DFT results

crystal & system & theory & remark & lg(k/s⁻¹), adsorbed state → TS, at 300 °C & lg(k/s⁻¹), adsorbed state → TS, at 400 °C \\
\hline
α-cristobalite SiO2(101) with 4.9 single silanols per nm² & reaction O-H* + VCl4 → O-VCl3* + HCl (first ligand exchange), 1.63 nm² cell & transition-state theory on HSE06-D3(BJ)//r2SCAN+rVV10 with a ωB97M-V cluster correction & r2SCAN+rVV10 missed its lab check on barriers & 6.9 & 7.7 \\